Calculated properties

We ran DD-PBE0 on HSE06 geometries on an Y substitutional on Si in β-Si3N4 (charge 0, spin 1/2, about Cs symmetry, nucleus: N with 3 Si at 1.75 to 1.78 Å, 2.84 Å from the atom with the most spin, mean of 2 alike) and found that its ¹⁴N Fermi contact hyperfine constant is 7.33 MHz, its dipolar hyperfine coupling T of ¹⁴N (A∥ = A_iso + 2T) is 5.30 MHz, its e²Qq/h (¹⁴N) is -1.30 MHz and its net unpaired spin inside the atomic Voronoi polyhedron is 0.093 electrons.